Q: What does DFT-r2SCAN give for the Ti-doped Σ17(530)[001] symmetric tilt grain boundary in bcc Mo (1.15 solute atoms per nm²) (remark: this method missed its lab check; the solute's site lies off the boundary plane)?
A: The minimum segregation energy over all sites, relative to the most stable bulk Mo site (negative if bound) is 0.08 eV.